DFT results

DFT (r2SCAN) run on U4TiO4Se4 (C2/m) finished: calculated full band gap of the gapped spin channel = 2.33 eV
r²SCAN+rVV10 run on Rb8Rh3O8 (C2/m, #12) finished: first-neighbor distance r(Rh–O) = 1.81 Å, first-neighbor distance r(Rb–O) = 2.76 Å
r²SCAN+rVV10 run on CsRb(SeH)2 (Pm, #6) finished: effective hole mass along a direction tilted 12° from the c axis = 1.0 mₑ, effective mass of holes at 12° to the bc-plane normal = 1.5 mₑ, hole effective mass along the b axis = 2.5 mₑ
r²SCAN + spin-orbit coupling run on beta-Mg3As2 (P-3m1, #164) finished: SOC-induced valence-band spin splitting = 0.00 meV, valence-band spin-splitting coefficient α = 0.00 eV Å, conduction-electron spin splitting = 0.00 meV, CB spin-splitting coefficient α = 0.00 eV Å